Simulation summary

1. amorphous InGaZnO4, H atom (neighbours Ga at 1.62 Å (which has 3 O), In at 2.21 Å (5 O); nearest O at 2.58 and 2.97 Å) at an O vacancy holding one H (charge +1; as H on metal; the missing O was bonded to 2 In and 1 Ga; nearest metals Ga at 1.8 Å, In at 2.2 Å, In at 3.0 Å, Ga at 3.7 Å and Ga at 3.7 Å): LAK on r²SCAN geometries (remark: such values missed their lab check, which had only other elements; a learned potential made the glass) ²H quadrupole coupling constant C_Q 0.063 MHz, quadrupolar asymmetry 0.35
2. Ru(0001), with a quarter layer of O in hcp hollows (2×2), surface Ru atom (bonded to 9 Ru, and to C of the adsorbate; 1.1 Å below the adsorbate-free surface's top heavy atom) beside reacted Cr(CO)6 (split into C5CrO5 (on Ru) and CO (on Ru)), coverage 0.99 per nm²: PBEsol ΔSCF on r²SCAN+rVV10 geometries (remark: its lab check passed, but had no case like this; other products may be lower) Ru 3d5/2 core-electron binding energy (CEBE) from E$_{F}$ on a scale anchored to one measured line 279.80 eV, ΔBE(Ru 3d5/2) vs. the substrate peak -0.19 eV
3. amorphous SiO2 with 4.1 OH per nm², carrying the product of O-H* + Ru(C6H6)(chd) → O-Ru(C6H6)(chd·H)*, H2 adsorbed, 1.45 nm² supercell: optB88-vdW//r²SCAN+rVV10 (remark: not checked against measurements; one patch of a glass that a learned potential made; the precursor's own reaction is doubtful; the reference surface relaxed to a lower form; the slab has a lower form) non-dissociative adsorption energy (negative if bound) -0.11 eV
4. the aqueous cleavage of the Si-O bond of SiH3-OH by HF, 3 further explicit waters, etchant at 1 mol/L, associative path: DLPNO-CCSD(T)/CBS//B3LYP-D4 plus ωB97M-V/SMD solvation (remark: this method missed its lab check; in ωB97M-V/SMD it lies below a neighboring minimum, so is no barrier from that side) ΔG$_{TS1}$ vs. isolated reactants (Si–F bond making plus 2 H transfers, T = 25 °C) 65.8 kJ mol⁻¹, free energy of the second transition state (2 hydrogen transfers) with respect to the isolated reactants at 25 °C 63.5 kJ mol⁻¹
5. gas-phase dissociation TiCl3(NEtMe)⁺ → TiCl3⁺ + NEtMe: ωB97M-V//ωB97X-D3(BJ) (remark: not checked against measurements; the ion is at best metastable) dissociation energy at 0 K 3.42 eV
6. bare (110) face of molybdenum, reaction MoO2Cl2 → MoO2Cl* + Cl* at a full inhibitor layer of ethanethiol (bound by EtSH → C2H5S* + ½ H2; 5.9 per nm²), less one molecule per cell,, 1.54 nm² supercell: rev-vdW-DF2//r²SCAN+rVV10 (remark: not checked against measurements) adsorbed-product state energy with respect to the isolated reactants -3.27 eV
7. BiAgCa [P6$_{3}$/mmc, hexagonal], DFT-r2SCAN optimised crystal structure: r²SCAN + Boltzmann transport with a constant mean free path (remark: this method missed its lab check; without dispersion, so weakly bound layers or chains may lie too far apart; its Fermi surface is small, so slight doping could change this greatly; the mean Hall coefficient's sign depends on the scattering that is assumed; so anisotropic that a polycrystal's value can lie far from the mean) initial slope dρ_H/dB of the ordinary Hall resistivity for B ∥ a at 295 K (negative if electron-like) -339 ×10⁻¹⁰ m³/C, low-field ordinary R$_{H}$ (295 K, H ∥ c) -211 ×10⁻¹⁰ m³/C, orientationally averaged weak-field ordinary Hall coefficient at 295 K -297 ×10⁻¹⁰ m³/C
8. gas-phase reaction SiBrI3 → SiBrI2 + I: a collision-limit estimate on PBE0-D3(BJ) with Lindemann falloff (remark: not checked against measurements) log10 of the upper limit to the rate constant in s⁻¹ at 300 °C in 100 Pa of N$_{2}$ -8.9
9. w-AlN, Li interstitial (Li$_{\mathrm{i}}$), at the global minimum of its migration energy profile: HSE (remark: not checked against measurements) lowest principal value of the force dipole tensor at defect charge q = +1, Fermi level at the top of the valence band (positive when it dilates the crystal) 2.3 eV, elastic dipole tensor, middle principal component, q = +1, E$_{F}$ at VBM, positive if the defect expands the lattice 2.3 eV, most positive principal value of the elastic dipole tensor for charge state +1, Fermi level pinned at the VBM (positive for an expansive defect) 10.0 eV
10. Be on B's site in free-standing monolayer h-BN: r²SCAN+rVV10 (remark: depends on the cell's size; such values missed their lab check) transition level ε(0/1+) measured from the VBM -0.45 eV, (+1/0) transition level referenced to vacuum -6.49 eV
11. the aqueous cleavage of the Si-N bond of Si(NHSiH3)2F-NHSiH3 (a cluster model of silicon nitride) by OH⁻, 3 further explicit waters, etchant at 1 mol/L, associative path: ωB97M-V/SMD//B3LYP-D4 (remark: this method missed its lab check; in ωB97M-V/SMD it lies below a neighboring minimum, so is no barrier from that side) G(TS2) − G(separated reactants) for H transfer at 25 °C 18.0 kJ mol⁻¹
12. beta-TiCl$_{3}$ [P6$_{3}$/mcm, hexagonal]: r²SCAN+rVV10//rev-vdW-DF2 (remark: has imaginary modes; open d shells are described poorly without a U; on a k-mesh that can miss the band edges) theoretical band gap 0.62 eV
13. amorphous Al2O3 with 7.2 OH per nm², reaction O-H* + MoO2Cl2 → O-MoO2Cl* + HCl at a full inhibitor layer of methanesulfonic acid (bound by MeSO3H + OH* → CH3SO3* + H2O; 3.6 per nm²), less one molecule per cell,, 1.11 nm² cell: r²SCAN+rVV10 (remark: one patch of a glass that a learned potential made; the slab has a lower form) transition-state H–Cl distance (reacting atoms) 1.52 angstrom, transition-state Mo–O distance (reacting atoms) 1.97 angstrom, transition-state O–H distance (reacting atoms) 1.22 angstrom, transition-state Mo–Cl distance (reacting atoms) 3.01 angstrom
14. neon–lanthanum neutral-atom pair in isolation, lowest-energy state found, with respect to the isolated atoms: scalar-relativistic MP2 (remark: not checked against measurements) pair potential V(r) at r = 0.5 Å 1056.1 eV, pair potential V(r) at r = 0.6 Å 619.9 eV, pair potential V(r) at r = 0.7 Å 378.4 eV, pair potential V(r) at r = 0.8 Å 229.2 eV, pair potential V(r) at r = 0.9 Å 140.7 eV, pair potential V(r) at r = 1 Å 89.12 eV
15. baddeleyite-type HfO$_{2}$, substitutional C on the O site (CO), charge -1, spin 1/2, on the O site with 4 Hf at a mean 2.20 Å, about C1 symmetry, nucleus: Hf with 6 O at 2.04 to 2.27 Å and 1 C at 2.27 Å, 2.27 Å from the atom with the most spin: DD-PBE0 on HSE06 geometries (remark: this charge is never the stable one) net spin within the atom's Voronoi cell 0.092 electrons
16. bare Si(100), with buckled dimers (p(2×2)), C atom (bonded to H and 2 C; one of 2 alike) of intact adsorbed benzene, coverage 0.85 per nm²: r²SCAN+rVV10 bonded C–H distance 1.08 angstrom, C-C bond length (min) 1.34 angstrom, maximum C–C bond length 1.49 angstrom, z − z(top heavy atom of the adsorbate-free surface) 2.4 angstrom
17. porous organosilicate glass (SiCOH) with two methyl groups to three Si (modelled as Si27C18O45H54), reaction Si-CH3 + HF → Si-F + CH4 of one molecule with one Si-CH3 bond, at one 1.84 Å bond picked for a low transition state, with the attacked Si bonded to O at 1.62, O at 1.62, O at 1.63 and C at 1.84 Å, and the leaving C to H at 1.09, H at 1.09, H at 1.10 and Si at 1.84 Å at angles of 110°, 111° and 111° to the bond, with the molecule beside it, before it reacts: r²SCAN+rVV10 (remark: the glass is a bond-switching model) Bader charge on the attacked Si atom 3.15 e, partial charge (Bader) on the leaving C -0.78 e, Bader charge on the F atom of the molecule -0.80 e, Bader charge on the transferred H atom 0.76 e
18. (10$\bar{1}$0) surface of β-Si$_{3}$N$_{4}$ bearing 4.5 NH$_{2}$ and 4.5 NH per square nanometer, band of the antisymmetric N-H stretch of hydrogen-bonded NH2 bonded to Si (6 modes per cell), cell area 1.3 nm²: rev-vdW-DF2 mean bond distance of the stretching bonds 1.025 angstrom
19. bare Co(0001), surface Co atom (bonded to 9 Co, and to Cl of the adsorbate; 0.1 Å above the adsorbate-free surface's top heavy atom; one of 7 alike) beside the adsorbed product of the step MoCl4* → MoCl3* + Cl* (earlier: MoCl5 dissociates at its bond to Cl), coverage 1.19 per nm²: RPBE ΔSCF on r²SCAN+rVV10 geometries (remark: its lab check passed, but had no case like this; the product may have lower forms; about the mean of a spin-split line) ΔBE(Co 2p3/2) vs. the substrate peak -0.21 eV
20. Ta [Im$\bar{3}$m, cubic], bismuth replacing tantalum at the pure edge (1/2)⟨111⟩ dislocation, slip vector 1/2⟨111⟩ on (110), line sense along ⟨112⟩, one defect per 8.0 Å of dislocation length: r²SCAN on PBEsol geometries (remark: this method missed its lab check) segregation energy to the dislocation, sign chosen so that positive means attraction 0.37 eV
21. TiSi$_{2}$ [Fddd, orthorhombic], C54, lattice parameters b < a < c, pure shear stress on (011) in the [01$\bar{1}$] direction: RPBE (remark: the same calculation in r2SCAN missed its lab check; in r2SCAN an instability sets in before the peak) ideal shear strength τ$_{max}$ (first peak of true stress vs. strain) 20.0 GPa
22. 3C-SiC [F$\bar{4}$3m, cubic], substitutional Na on the C site (NaC), Na relaxes away from the ideal site, net defect charge +3, phonon scattering by carriers not included: PBEsol (partly with r²SCAN force constants) + T-matrix and Boltzmann transport (remark: the same calculation in r2SCAN missed its lab check on dopants that give free carriers; the defect's scattering is probably a little low; from a small supercell, whose images affect the defect strongly; rough, as a distortion around the defect is nearly unstable) phononic thermal conductivity at 300 K with 1 × 10¹⁷ defects per cubic centimeter 480 W m⁻¹ K⁻¹, lattice thermal conductivity κ$_{L}$ (300 K, 1e18 defects/cm³) 462 W m⁻¹ K⁻¹, lattice thermal conductivity at 300 K for a defect concentration of 1 × 10¹⁹ cm⁻³ 360 W m⁻¹ K⁻¹, lattice thermal conductivity (LTC) with 1 × 10^20 defects/cm^3 at T = 300 K 147 W m⁻¹ K⁻¹
23. H on O's site in a stack of amorphous HfO$_{2}$ between Pt(111) electrodes, site coordinated to 2 Hf and 1 Pt, 1.9 Å from the electrode's surface plane at interface 1, 9.9×10¹³ cm⁻²: GGA-PBEsol (remark: one site in one model; the defect moves or rebonds away from this site; includes a wider rearrangement of the stack; only its sign was checked against measurements) electron barrier shift (positive for an increase in effective work function) -0.20 eV
24. C [Fd-3m], Ti on C's site, in its lowest form at each charge: HSE (remark: a doubtful electronic state) ΔE$_{f}$ (q = +1, E$_{F}$ = E$_{VBM}$) at a hydrostatic volume change ΔV/V$_{0}$ = -1.5% 494 meV, ΔE$_{f}$ (q = +1, E$_{F}$ = E$_{VBM}$) at a hydrostatic volume change ΔV/V$_{0}$ = +1.5% -484 meV, strain-induced shift in formation energy for the lowest-energy defect orientation, uniaxial stress along [110], +1% strain, q = +1, E$_{F}$ = E$_{VBM}$ -360 meV